Calculations on the (010) face of Ga5Mg [C2/m, #12] (8.0 Å film) with DFT (LDA) yield an average DOS within approximately ±0.2 eV of the Fermi level of 0.386 states/eV per atom.

Calculations on the (11-20) surface of La3Pd2Ag [R-3c] (11.5 Å film) with SevenNet-0 (machine-learned potential) yield a specific surface energy of 0.56 J/m².